| compound | space group | system | functional | remark | result |
|---|---|---|---|---|---|
| ZrTaC2 | Pmmn | - | GGA-PBEsol | - | mean density of states in a window of roughly ±0.2 eV centred on EF 0.273 states/eV per atom |
| Mg6MnGa2 | P-62m, hexagonal | - | MS1 | not the ground state | mean density of states in a window of roughly ±0.2 eV centred on EF 0.539 states/eV per atom; electron spin polarization in an energy window around EF -28.81 %; highest spin moment of any atom 3.901 Bohr magnetons |
| CoNi2Al2 | I4/mmm, tetragonal | (001) slab, 7.2 Å thick | HSE | - | mean density of states in a window of roughly ±0.2 eV centred on EF 0.400 states/eV per atom |
| Fe5Co3Pd2 | P4/mmm | - | HSE | - | mean density of states in a window of roughly ±0.2 eV centred on EF 0.268 states/eV per atom; electron spin polarization in an energy window around EF -26.00 %; highest spin moment of any atom 3.466 Bohr magnetons |
| Pd3CuGa2 | P4/mmm, tetragonal | (110) slab, 4.4 Å thick | r²SCAN | - | mean density of states in a window of roughly ±0.2 eV centred on EF 0.414 states/eV per atom |
| Ta6CrRu | I4/mmm, tetragonal | (100) slab, 6.7 Å thick | r2SCAN+rVV10 | - | mean density of states in a window of roughly ±0.2 eV centred on EF 1.173 states/eV per atom |
| SnSb3Te6 | Cm, monoclinic | isolated sheet, 2 ML | rVV10 | - | mean density of states in a window of roughly ±0.2 eV centred on EF 0.423 states/eV per atom |
| Sc5RhIn4 | P4/mmm, tetragonal | (101) slab, 12.5 Å thick | LDA | - | mean density of states in a window of roughly ±0.2 eV centred on EF 0.885 states/eV per atom; highest spin moment of any atom 0.193 Bohr magnetons |
| YGeS | P4/nmm, tetragonal | (101) slab, 17.2 Å thick | mBEEF | doubtful | mean density of states in a window of roughly ±0.2 eV centred on EF 0.260 states/eV per atom |
| Pd13Ni2 | P-1, triclinic | (100) slab, 9.3 Å thick | GGA-PBEsol | - | mean density of states in a window of roughly ±0.2 eV centred on EF 1.751 states/eV per atom; electron spin polarization in an energy window around EF -39.16 %; highest spin moment of any atom 1.011 Bohr magnetons |
| PtAu4Ag4 | I4/mmm, tetragonal | (100) slab, 8.5 Å thick | r²SCAN | - | mean density of states in a window of roughly ±0.2 eV centred on EF 0.284 states/eV per atom |
| BaMo3Te3 | P63/m | (0001) surface, 6.8 Å film | r²SCAN | - | mean density of states in a window of roughly ±0.2 eV centred on EF 0.950 states/eV per atom |
| RuPtNi2 | I-4m2, tetragonal | (100) slab, 3.6 Å thick | GGA-PBEsol | - | mean density of states in a window of roughly ±0.2 eV centred on EF 1.742 states/eV per atom; electron spin polarization in an energy window around EF -7.01 %; highest spin moment of any atom 0.543 Bohr magnetons |
| Pd4Ge | Cmmm, orthorhombic | - | mBEEF | - | mean density of states in a window of roughly ±0.2 eV centred on EF 0.433 states/eV per atom |
| Ir3Zn | P-6m2, hexagonal | (11-20) slab, 5.4 Å thick | HSE | - | mean density of states in a window of roughly ±0.2 eV centred on EF 0.546 states/eV per atom |
| Mg3Ir2PtIn3 | P-62m, hexagonal | (10-10) slab, 19.7 Å thick | vdW-DF-C09 | - | mean density of states in a window of roughly ±0.2 eV centred on EF 0.418 states/eV per atom |
| BaPdAs | - | thin film exposing the (11-20) face, with a thickness of about 9 Å | HSE | - | mean density of states in a window of roughly ±0.2 eV centred on EF 0.363 states/eV per atom |
| ScW | P4/nmm | - | HISS | - | mean density of states in a window of roughly ±0.2 eV centred on EF 0.622 states/eV per atom; average vF 3.677 10⁵ m/s |
| Y3Pd2Al | P4/mmm, tetragonal | (101) slab, 9.9 Å thick | r²SCAN | - | mean density of states in a window of roughly ±0.2 eV centred on EF 0.467 states/eV per atom |
| Ag2Cu7 | R-3 | (11-20) surface, 4.6 Å film | HSE | doubtful | mean density of states in a window of roughly ±0.2 eV centred on EF 0.239 states/eV per atom |
| CuP4 | P2_1/c, monoclinic | (010) slab, 4.8 Å thick | GGA-PBEsol | - | mean density of states in a window of roughly ±0.2 eV centred on EF 0.438 states/eV per atom |
| VMn2Ga | Fm-3m | (110) surface, 6.1 Å film | GGA-PBEsol | doubtful | mean density of states in a window of roughly ±0.2 eV centred on EF 0.905 states/eV per atom; electron spin polarization in an energy window around EF -25.53 %; highest spin moment of any atom 2.453 Bohr magnetons |
| Y3Rh2Sn | P4/mmm, tetragonal | (110) slab, 9.5 Å thick | r²SCAN | - | mean density of states in a window of roughly ±0.2 eV centred on EF 0.686 states/eV per atom |
| FeRh2Al3 | P4/mmm, tetragonal | (110) slab, 6.2 Å thick | HISS | - | mean density of states in a window of roughly ±0.2 eV centred on EF 0.226 states/eV per atom; electron spin polarization in an energy window around EF -37.04 %; highest spin moment of any atom 2.722 Bohr magnetons |
| TaV2Co5 | I4/mmm | (100) surface, 9.0 Å film | r²SCAN | - | mean density of states in a window of roughly ±0.2 eV centred on EF 1.191 states/eV per atom |
| YIrSi3 | I4mm | (100) surface, 8.3 Å film | r²SCAN | - | mean density of states in a window of roughly ±0.2 eV centred on EF 0.374 states/eV per atom |
| SrCuS2 | Cmcm, orthorhombic | (001) slab, 6.8 Å thick | HSE | - | mean density of states in a window of roughly ±0.2 eV centred on EF 0.766 states/eV per atom |
| Ti3Cu | P4/mmm, tetragonal | (110) slab, 6.1 Å thick | SOGGA | - | mean density of states in a window of roughly ±0.2 eV centred on EF 1.787 states/eV per atom |
| Hf2CuGe | P2_1/m, monoclinic | - | HSEsol | - | mean density of states in a window of roughly ±0.2 eV centred on EF 0.580 states/eV per atom |
| Sc4RuZnGa2 | R-3m, rhombohedral | (10-10) slab, 4.0 Å thick | r2SCAN+SOC | - | mean density of states in a window of roughly ±0.2 eV centred on EF 0.883 states/eV per atom |
| IrTe5 | C2/m, monoclinic | (010) slab, 4.1 Å thick | MS1 | doubtful | mean density of states in a window of roughly ±0.2 eV centred on EF 0.321 states/eV per atom |
| TaNb8 | - | (100) film, about 10 Å thick | HSE | - | mean density of states in a window of roughly ±0.2 eV centred on EF 0.624 states/eV per atom |